Computed values

With GGA-PBE, we obtain for alpha-MnS (under biaxial strain of -2.4% in the (001) plane) (remark: not the ground state) a N(E) within ~0.2 eV of EF of 0.538 states/eV per atom, a mean carrier speed at the Fermi energy of 5.605 10⁵ m/s, a near-EF spin polarization of -9.07 %, a maximum atom-resolved spin moment of 3.916 Bohr magnetons, a ΔE vs. the undeformed cell of 8.037 meV per atom and a half-trace of the in-plane stress tensor (compression negative) of -3.796 GPa. Measurements on unstrained MnS (α, Fm-3m) find an ordered moment of 5 μB (for Mn, low temperature, neutron diffraction). Calculations on Tc2Al [I4/mmm] (-0.75% uniaxial strain along [001]) with optB88-vdW yield a N(E) within ~0.2 eV of EF of 0.575 states/eV per atom, a mean carrier speed at the Fermi energy of 4.274 10⁵ m/s, a ΔE vs. the undeformed cell of 0.401 meV per atom and a σ_uniaxial (tensile > 0) of -1.136 GPa. Calculations on ordered TiS1.5Te0.5 [P3m1, trigonal] (under biaxial strain of +2% in the (0001) plane) with DFT-LDA yield a N(E) within ~0.2 eV of EF of 0.668 states/eV per atom. Calculations on RuIr [P4/mmm, tetragonal] with optB88-vdW yield a N(E) within ~0.2 eV of EF of 0.945 states/eV per atom and a mean carrier speed at the Fermi energy of 6.702 10⁵ m/s. Calculations on AuCuO2 [R-3m] (on the lattice of LaCuO2) with GGA-PBEsol yield a N(E) within ~0.2 eV of EF of 0.676 states/eV per atom and a mean carrier speed at the Fermi energy of 2.795 10⁵ m/s. Calculations on GdPtHgCd [F-43m] with LDA+U yield a N(E) within ~0.2 eV of EF of 0.572 states/eV per atom, a mean carrier speed at the Fermi energy of 7.086 10⁵ m/s, a near-EF spin polarization of 5.19 % and a maximum atom-resolved spin moment of 6.942 Bohr magnetons. Calculations on PtAu [P4/mmm] (+1% biaxial strain in the (110) plane) with PBEsol+SOC yield a N(E) within ~0.2 eV of EF of 0.712 states/eV per atom and a mean carrier speed at the Fermi energy of 5.193 10⁵ m/s. Calculations on CoCuInSb [Pmn21] (+2.4% biaxial strain in the (001) plane, other dimensions held) with optB88-vdW yield a N(E) within ~0.2 eV of EF of 0.703 states/eV per atom.